First-principles data

An O atom (bonded to 3 Ga and 1 Zn; to 2 Ga and 1 Zn without the defect; 2.48 Å from the defect) at interstitial H (charge -1; as H on metal; nearest metals Ga at 1.7 Å, In at 2.0 Å, In at 2.7 Å, Ga at 3.1 Å and Ga at 3.1 Å) in amorphous InGaZnO4 (cooled at 270 K/ps) was studied in HSE06 on r2SCAN geometries (remark: such values missed their lab check; a learned potential made the glass; usually not the lowest form at this charge; the sign means little, as η is near 1), where its nuclear quadrupole coupling constant C_Q of ¹⁷O equals 3.74 MHz.